| formula | case | theory | remark | defect-induced shift in the Si 2p binding energy of the same atom [eV] |
|---|---|---|---|---|
| SiO2 on Si(001) (model 3) | Si atom (bonded to 3 Si at 2.35 to 2.50 Å; 2.1 Å from the defect's centre; 3.7 Å into the Si from the interface) at a Si vacancy (charge 0; 4.8 Å into the Si from the interface) in a stack | r²SCAN ΔSCF on HSE06 geometries | atoms' shifts narrowly missed their lab check; one small model of the interface; the frozen core made Si's shifts 12% too large in test molecules | 0.09 |